Formula, Symmetry, Case, Method, Result
indium gallium aluminum arsenide (In2GaAlAs4), I-4, (001) slab, r²SCAN, surface energy per unit area 0.84 J/m2
aluminum monophosphide (AlP), P63mc, -, r²SCAN+rVV10, V/N 20.4 A^3/atom
AgPSF2, P21/c, -, r²SCAN, ΔE_f -1.41 eV atom⁻¹
dibarium titanate (Ba2TiO4), I4/mmm, -, HSE06, computed energy gap 3.32 eV
gallium bismide (GaBi), P-3m1, -, r²SCAN+rVV10, total magnetic moment per atom 0.00 μB per atom
CaSi2, I41/amd, -, r²SCAN, total magnetic moment per atom 0.00 μB per atom
CdBeTe2, I-42d, -, HSE06, computed E_g (direct) 2.67 eV
Ta4Co8Ga3Al, Pm-3m, -, r²SCAN, bulk modulus K 218 GPa
Ni5Zn8, I-43m, "(211) surface, no spin", r²SCAN, surface energy per unit area 1.65 J/m2
manganese cobalt platinum antimonide (Mn2Co2PtSb2), P-4m2, -, r²SCAN, V/N 16.3 A^3/atom
radium niobium oxide (RaNbO3), Pm-3m, (110) slab, r²SCAN, surface energy per unit area 1.44 J/m2
Ge34Sb5, P-1, (001) surface, r²SCAN+rVV10, surface energy per unit area 0.46 J/m2